First-principles data

PBEsol gives Nb_{Ta}⁰ (site 2 of 4) in orthorhombic Ta₄NbWP₆ (space group Imm2) (36-site supercell, all Δμ = 0 relative to the elemental phases) a defect formation enthalpy ΔH_f of -0.2 eV.
PBEsol predicts that Pt_{Co} in tetragonal TaNbRu₅Co (space group P4/mmm) (substitution level 1/4) has a ΔE_sub of -1.0 eV.
PBEsol predicts that Sc3GeTe2 (space group Fddd) has a frequency of the lowest Γ-point optical mode (negative values denote imaginary frequencies) of 52.40 cm^-1.
PET-OMat-S (machine-learned potential) gives the (010) surface of monoclinic Y₆Bi₃TeSe₂ (space group C2/m) (film 19.2 angstroms in thickness) a surface energy σ of 0.8 J/m^2.
BEEF-vdW gives the (110) surface of cubic Nb₃Rh (space group Fm3̄m) (film 4.5 angstroms in thickness) a work function of 4.5 eV.
PBEsol predicts that Zn_{Al} (site 5 of 5) in tetragonal CoNiCu₃Al₅ (space group P4mm) (substitution level 1/20) has a near-Fermi-level density of states (DOS, window half-width ≈ 0.4 eV) of 0.279 states/eV per atom, a spin polarisation in the vicinity of the Fermi level of -4.89 %, a total spin moment m_s of the cell of 1.899 Bohr magnetons and a maximum site-projected spin moment of 0.532 Bohr magnetons.
BEEF-vdW gives Hᵢ⁰ in tetragonal Ni₈Ge (space group I4/mmm) (27-atom supercell) (remark: doubtful: the average over energy may be far from the value at the Fermi level itself, and can even change the other way) a spin polarisation in the vicinity of the Fermi level of -34.28 %.
rev-vdW-DF2 predicts that tetragonal Sr₂RuRhSi₂ (space group P4̄m2) has an enthalpy of formation of -0.6 eV/atom.